{"compound": "WSiC2", "space_group": "#186", "method": "GGA-PBEsol", "lowest optical phonon at the zone centre (negative if imaginary) [cm⁻¹]": 57.49}
{"compound": "PtS6F2", "space_group": "C2/m", "method": "r²SCAN+rVV10", "lowest optical phonon at the zone centre (negative if imaginary) [cm⁻¹]": 61.79}